Crystal & Case & Theory & Average nearest-neighbor distance [Å] & Separation of the outermost nuclei along the surface normal [Å] & First-neighbor distance from a substitutional site to the film's host atoms [Å] \\
\hline
ZnLaAs$_{2}$ & thin film exposing the (100) face, about 8 Å thick (on the ordered crystal's own axes), with Cd for the outermost Zn & PBEsol & 2.650 & 7.772 & 2.650 \\